Crystal	System	Functional	Remark	C 1s core-electron binding energy (CEBE) from the adsorbate-free substrate's vacuum level on a scale anchored to one measured line [eV]
CH3-terminated amorphous SiO2 (4.1 Si-CH3 nm⁻²)	C atom (in a molecule with no bond to the surface; bonded to 3 H and C; one of 3 alike) of intact adsorbed GaEt3, areal coverage of 0.69 per square nanometer	r²SCAN ΔSCF on r²SCAN+rVV10 geometries	its lab check passed, but had no case like this; one small patch, and a learned potential made the glass	289.14